DFT results

Formula, Symmetry, Case, Functional, Result
ordered Hf0.5Zr0.5S2, C2/m, -, HSE06@PBE, calculated band-gap energy 1.66 eV
MnAs2O6, P-31m, "neutral Mn interstitial, 27-atom cell", PBEsol, M_tot per cell 19.93 μB; largest local magnetic moment (spin contribution) 4.337 μB